Ga2Al2SiO8 (C2/m) | PBE | mean electron mass: 0.37 electron masses
beryllium dichloride (Ibam), in the unit cell of BeBr$_{2}$ | r²SCAN+D4 | computed smallest direct gap: 7.163 eV